PbCuF<sub>4</sub> in C2/m
functional: r²SCAN
volume: 15.2 Å³/atom